PET-OMAD-S (machine-learned potential) gives SrCsAs (P4/nmm) a lowest zone-centre optic mode frequency (negative when imaginary) of 29.21 cm-1. PET-OMAD-S (machine-learned potential) predicts that RuGe (Pm-3m) has an isotropic shear modulus μ (Hill approximation) of 85.26 GPa, a Hill-averaged Young's modulus of 226.3 GPa, a C11 of 379.9 GPa, a C12 of 137.6 GPa, a C44 of 67.18 GPa and a highest Γ-point phonon frequency of the simulation cell of 242.3 cm-1.